First-principles data

With r²SCAN, we obtain for Ag1 Y2 [P6̄2m, no. 189] (at 2 GPa) a mean atomic volume of 27 Å³ per atom. With r2SCAN+rVV10, we obtain for Al2 Se5 [C2/m, no. 12] (at 3 GPa) a mean atomic volume of 23 Å³ per atom.